formula & method & remark & 0 K thermochemical limit for the reaction [eV] \\
\hline
the gas-phase dissociative electron attachment e⁻ + Ni(PF3)2 → Ni(PF3)⁻ + PF3 & r2SCAN-D4//ωB97X-D3(BJ) & not checked against measurements & 0.89 \\